DFT results

cubic SrTiO3 (Pm-3m) with W on 6.25% of the Ti sites (1.0×10²¹ cm⁻³) (periodic array of neutral dopants, at the undoped r2SCAN lattice, site symmetry m-3m) was studied in DFT-r2SCAN (remark: not checked against measurements), where its average first-shell distance around tungsten equals 1.926 Å, its off-centre displacement of tungsten equals 0.00 Å and its mean bond distance between the atom to be replaced and its first neighbours in the perfect host crystal equals 1.953 Å.